Computed values

We ran r2SCAN on Ni6In4SnBi3 (No. 160) and found that its net magnetic moment is 0.00 μB per atom.
When LiCuO2 (C2/m) is calculated with r2SCAN+U+rVV10, the net magnetic moment is 0.00 μB per atom.
When ZnTiN2 (No. 9) is calculated with r2SCAN+rVV10, the net magnetic moment is 0.00 μB per atom.
When CoScO3 (No. 73) is calculated with r2SCAN, the net magnetic moment is 0.00 μB per atom.